- Ba₃Ga₄Al₄ [#71]: r²SCAN C11 99.2 GPa, C12 23.7 GPa, C13 30.2 GPa, C22 63.3 GPa, C23 31.1 GPa, C33 86.9 GPa
- Ti(PO₄)F [#15]: r²SCAN electron band mass 2.90 mₑ
- BaCu₂Sn [#194]: r²SCAN reflectivity for light of wavelength 450 nm 43 %, reflectivity for light of wavelength 550 nm 49 %, reflectivity for light of wavelength 633 nm 53 %, reflectivity for light of wavelength 650 nm 54 %
- RbPbAsO₄ [#11]: r²SCAN electron band mass 0.86 mₑ
- Mo₃Se₂S₄ [#156]: HSE06 calculated min. direct gap 1.19 eV, calculated SOC-corrected band gap 1.15 eV
- C₁₅H₁₃ClI₂N₂O₃ [#2]: r²SCAN+rVV10 shortest C–Cl bond length 1.74 Å, shortest C–I bond length 2.09 Å
- Ra₂CuPoO₆ [#139]: r²SCAN shifted to the HSE06 gap calculated offset of the absorption onset above the band gap 0.00 eV, direct-transition absorption onset at α = 10 × 10⁴ cm⁻¹ 1.43 eV, direct-transition absorption coefficient α(589 nm) 35 per μm, η_max of an ideal 0.5 μm thick solar cell (direct transitions only) 27.7 %
- NaHf2N3 [Cmcm]: r²SCAN density of states effective mass for electrons 0.47 mₑ, Nc at 300 K 8.2e+18 cm^-3, energy of the next conduction band above the lowest one 1.85 eV, hole effective mass mp* 0.36 mₑ, density of states effective mass of holes 0.99 mₑ, effective valence band density of states (300 K) 2.5e+19 cm^-3